Simulation summary

r2SCAN predicts that the melilite-type Dy2Be2GeO7(101) surface (terminated by Dy over O, from the bulk band edges) (remark: 4f levels left out) has an electron affinity of 1.50 eV.
HSE06 gives the SnSe5(40-1) surface (space group #12) (terminated by Se over Se, Sn and Se, from the bulk band edges) an electron affinity of 5.53 eV.
HSE06 gives the Y6TeO12(21-34) surface (space group #148) (terminated by Y2O3 over Y2TeO6, from the bulk band edges) an electron affinity of 1.61 eV.
HSE06 predicts that the Nb2Rh2GaSb(101) surface (space group #122) (terminated by half a layer of Rh over NbSb, Rh and NbGa, from the bulk band edges) has an electron affinity of 3.62 eV.
r²SCAN+U predicts that the Co(BF4)F(110) surface (space group #15) (terminated by F over BF, from the bulk band edges) has an electron affinity of 4.80 eV.
r2SCAN predicts that the SiP2O7(0001) surface (space group #176) (terminated by half a layer of Si over 3 O, from the bulk band edges) has an electron affinity of 3.13 eV.
HSE06 gives the Ba2NdMoO6(1-11) surface (space group #2) (terminated by O over O and O, from the bulk band edges) (remark: 4f levels left out) an electron affinity of 2.85 eV.
HSE06 predicts that the C8H6Br2CdN4(001) surface (space group #63) (terminated by Br over CdC8N4H6, from the bulk band edges) has an electron affinity of 4.81 eV.